Formula  Symmetry  Theory  Remark  ΔEf [eV/atom]  measured
In2Ga2Se3Te  P3m1, no. 156  PBEsol+D3(BJ)  doubtful: it includes the strain energy of another functional's geometry  -0.4  -
Ni2InSb  Pmma  r2SCAN+rVV10  doubtful: it includes the strain energy of another functional's geometry  -0.2  -
La2GaAlO6  P4/mmm  LDA  -  -3.4  -
NaBe2BO3F2  R32  PBE  -  -2.8  -
Ti3Ir3GeSi2  P-62m  PBE  -  -0.9  -
PdPtGe2  P4mm, no. 99  r2SCAN  doubtful: it includes the strain energy of another functional's geometry  -0.4  -
ZrTi4N5  I4/mmm, no. 139  PBE  -  -1.7  -
MoAl2  Fm-3m, no. 225  PBE  -  0.4  -
Zr2HfO6  Immm  PBE  doubtful: it includes the strain energy of another functional's geometry  -3.4  -
T′-La2PdO4  -  AM05  doubtful: it includes the strain energy of another functional's geometry  -2.4  -
YIn2GaN4  I4/mmm  PBE  -  -0.2  -
FeSi  Pm-3m  vdW-DF  -  -0.2  FeSi (P213): formation enthalpy = -75 kJ/mol, or -0.39 eV/atom
Zn2SnGeO6  R3, no. 146  SevenNet-l3i5+D3(BJ) (machine-learned potential)  -  -1.6  -
NaCrWS4  P2/m, no. 10  PBEsol  -  -0.8  -
Si3C2Ge  P3m1, no. 156  PET-OMat-S (machine-learned potential)  doubtful: it includes the strain energy of another functional's geometry  0.1  -
wurtzite boron arsenide  -  r2SCAN  -  -0.1  -